Calculated properties

formula	space group	case	theory	result
tantalum pentoxide	C2	hole-type charge carriers	HSE06 with spin–orbit coupling	(PF/τ)_max (300 K) 15 ×10¹⁰ W/(m K² s); (PF/τ)_max (600 K) 43 ×10¹⁰ W/(m K² s); (PF/τ)_max (900 K) 63 ×10¹⁰ W/(m K² s)
Cu1 Mo2 O8 Sb1	C2/c	conduction electrons	HSE06 with spin–orbit coupling	Seebeck coefficient α for a doping density of 1e+18/cm³ at 900 K -777 μV/K; Seebeck coefficient α for a doping density of 1e+19/cm³ at 900 K -586 μV/K; Seebeck coefficient α for a doping density of 1e+20/cm³ at 900 K -388 μV/K; Seebeck coefficient α for a doping density of 1e+21/cm³ at 900 K -194 μV/K